Calculated properties

- osmium ditelluride (OsTe$_{2}$) [Pa$\bar{3}$]: r2SCAN shear modulus of elasticity 98 GPa, modulus of elasticity 239 GPa
- Cs5InPb8 [R-3m]: r2SCAN+rVV10 bulk modulus B$_{0}$ 14 GPa
- NaPb$_{2}$LaSnSe$_{5}$ [Cm]: r2SCAN density 6.24 g/cm^3, cohesive energy 3.81 eV atom⁻¹
- magnesium silver antimonide Mg$_{5}$Ag$_{2}$Sb$_{4}$ [I$\bar{4}$2m], (112) slab: r2SCAN surface energy 0.43 J/m2